B3LYP-D4/C-PCM with 12 explicit outer waters gives the [Sn(C$_2$H$_3$O$_2$)(OH)$_5$]²⁻ anion in water (octahedral, singlet, ligand bound by 1 carboxyl O; ligand, in any protonation state: acetate) an average Sn–O bond distance for coordinated carboxy groups of 2.189 Å, a mean Sn–O(hydroxido) bond length of 2.077 Å, a number of hydrogen bonds accepted from the solute by outer-shell water molecules of 4 and a number of hydrogen bonds accepted from outer-sphere water molecules of 10. B3LYP-D4/C-PCM with 12 explicit outer waters predicts that the [Sn(C$_3$H$_2$O$_4$)(OH)$_4$]²⁻ anion in water (octahedral, singlet, ligand bound by 2 carboxyl O; ligand, in any protonation state: malonate) has an average Sn–O bond distance for coordinated carboxy groups of 2.144 Å, a mean Sn–O(hydroxido) bond length of 2.059 Å, a number of hydrogen bonds accepted from the solute by outer-shell water molecules of 4 and a number of hydrogen bonds accepted from outer-sphere water molecules of 9.